[PET-MAD-S 1.6 (machine-learned potential)] L12 PtCu3, (110) plane strained biaxially by -2%: V/N = 12.2 Å3/atom
[optB88-vdW] Hf3Mn2Pd in P4/mmm, +2% biaxial strain in the (110) plane: mean density of states in a window of roughly ±0.2 eV centred on EF = 0.522 states/eV per atom
[SevenNet-l3i5 (machine-learned potential)] ZrCo5 in F-43m: formation enthalpy = -0.13 eV per atom
[r2SCAN+rVV10] orthorhombic Ba2SrY3Ag3Sn3 in Imm2: mean density of states in a window of roughly ±0.4 eV centred on EF = 0.527 states/eV per atom
[DFT-LDA] tetragonal In2GaPBi2 in I-4m2: wavenumber of the lowest-lying optical phonon at the Brillouin zone centre (negative if imaginary) = 27.09 1/cm
[HSE06 hybrid DFT] monoclinic YBiO2Te in P2_1/m, fixed LaBiO2Te cell: onset of the high-absorption region (α ≥ 10/μm) = 2.900 eV, reflectance at 589 nm = 28.71 %, real part of the complex refractive index at 589 nm = 3.309, optical constant k at λ = 589 nm = 0.000, real part of the complex refractive index at 193 nm = 1.630, optical constant k at λ = 193 nm = 1.839
[DFT (PBEsol)] cubic Bi2Ir2O7 (bismuth iridate) in Fd-3m, (111) plane strained biaxially by -0.75%: V/N = 12.4 Å3/atom
[r2SCAN+rVV10] C2H6Hg in P21/c, at 2 GPa: effective mass of electrons = 0.82 m_0
[r2SCAN meta-GGA] rhombohedral CoNi2Si4 in R-3m: D_calc = 5.394 g/cc, nearest-neighbor distance averaged over all atoms = 2.297 Å, lattice constant a = 3.578 Å, c lattice constant = 24.04 Å, ⟨d⟩ from the Co site to its 8 NNs = 2.351 Å
[MACE-MPA-0 (machine-learned potential)] cubic Mg2Y6N in Fm-3m, (001) plane strained biaxially by -0.8%: V/N = 26.6 Å3/atom
[HSE06 hybrid DFT] PdTe2 in P-3m1, -3% biaxial strain in the (10-10) plane (remark: doubtful): total energy per atom referenced to zero strain = 14.07 meV/atom
[MS-PBEl] Ga5AlB2N8 in P3m1, at 3 GPa: computed min. direct gap = 2.757 eV
[r2SCAN+D3(BJ)] orthorhombic CCl2Se4 in Pna2_1 (remark: doubtful: it relaxed to a cell whose proportions differ from the given one's by over 8%): formation enthalpy = 0.01 eV per atom
[r2SCAN meta-GGA] trigonal NiTi in P31m: mean density of states in a window of roughly ±0.4 eV centred on EF = 0.923 states/eV per atom, degree of spin polarisation around EF = 21.91 %, highest spin magnetic moment among all atomic sites = 0.364 Bohr magnetons
[r2SCAN meta-GGA] tetragonal Sc2HfZr3Zn6 in I4mm, (001) plane strained biaxially by +2%: mean density of states in a window of roughly ±0.4 eV centred on EF = 0.655 states/eV per atom, total energy per atom referenced to zero strain = 3.774 meV/atom, average in-plane stress (tensile positive) = 1.897 GPa
[DFT-LDA] monoclinic PdSnSe4 in P2_1/c: mean density of states in a window of roughly ±0.4 eV centred on EF = 0.462 states/eV per atom, relative energy vs. the C2/m polymorph = 116.4 meV/atom
[r2SCAN meta-GGA] triclinic Cd2GeSe4 in P1: V/N = 28.2 Å3/atom
[HSE06+D3(BJ)] C10H6Ga2F4N4 in C2/m, +1.5% uniaxial strain along [001]: computed min. direct gap = 5.043 eV
[r2SCAN meta-GGA] rhombohedral ZrTiPd2Si2 in R3m, (11-20) plane strained biaxially by +2.4%: computed E_gap = 0.62 eV
[r2SCAN meta-GGA] monoclinic Y2Ag2In3 in C2/m: In-site bond distance averaged over the first neighbor shell = 2.882 Å
[HSE06 hybrid DFT] tetragonal Ti6CoPt in I4/mmm: computed E_gap = 0.00 eV
[N12] CaSbTe3 in R-3: computed E_gap = 0.79 eV
[r2SCAN+rVV10] ZrMo3Se2Te6 in P3m1, on the lattice of TiMo3Se2Te6: mean density of states in a window of roughly ±0.4 eV centred on EF = 0.261 states/eV per atom
[DFT (PBEsol)] orthorhombic Ba2SrTi3O9 in Amm2, (010) plane strained biaxially by -1.5%: distance from barium to the furthest atom in its first coordination sphere = 2.877 Å, ε⊥ (normal to the (010) plane) = 0.762 %